Computed values

CrGa$_2$O$_6$Sc in R3, no. 146 by r2SCAN (remark: doubtful) => mean electron effective mass 1.44 m_e
As$_2$B$_4$PSb in R3m, no. 160 by r2SCAN+rVV10 => mean electron effective mass 0.30 m_e
BiSb$_3$Te$_6$ in Pm, no. 6, sheet, number of layers: 2 by rev-vdW-DF2 => mean electron effective mass 0.08 m_e
cadmium(II) iodide (CdI$_2$) in P$\bar{3}$m1, no. 164, sheet, 1 ML by r2SCAN+D3(BJ) => mean electron effective mass 0.47 m_e
Cd$_2$MgS$_4$Se$_2$Zn$_3$ in P1, no. 1 by PBEsol => mean electron effective mass 0.15 m_e
Ag$_2$BeCl$_4$ in I$\bar{4}$2m, no. 121 by r2SCAN => mean electron effective mass 0.41 m_e
Br$_6$PtRa in R$\bar{3}$m, no. 166 by PBEsol (remark: doubtful) => mean electron effective mass 0.34 m_e
NSbSe in P2$_1$/c, no. 14 by LDA (remark: doubtful) => mean electron effective mass 0.60 m_e